Computed values

## Ba₄Ir₂O₉ in P-3m1
DFT (r2SCAN) results
remark: without LO-TO splitting
top optical phonon: 755 cm⁻¹

## beta-NaFeO2-type zinc germanium nitride, holes
HSE06+SOC results
Seebeck coefficient at 900 K (doping 1e+18 per cm³): 762 μV/K
Seebeck coefficient at 900 K (doping 1e+19 per cm³): 564 μV/K
Seebeck coefficient at 900 K (doping 1e+20 per cm³): 368 μV/K
Seebeck coefficient at 900 K (doping 1e+21 per cm³): 184 μV/K

## LuWO₄ in P2/c, at 300 K
r2SCAN+U results
lattice thermal conductivity (a): 7.5 W/(m K)
lattice thermal conductivity (b): 4.5 W/(m K)
lattice thermal conductivity (c): 7.7 W/(m K)

## ordered SnSe₀.₂S₀.₈ in C2/m, electrons
HSE06+SOC results
Seebeck coefficient at 300 K (doping 1e+18 per cm³): -173 μV/K
Seebeck coefficient at 300 K (doping 1e+19 per cm³): -238 μV/K
Seebeck coefficient at 300 K (doping 1e+20 per cm³): -80 μV/K
Seebeck coefficient at 300 K (doping 1e+21 per cm³): -25 μV/K